When 4H-germanium carbide is calculated with DFT-LDA, the volume per atom is 11 Å3/atom.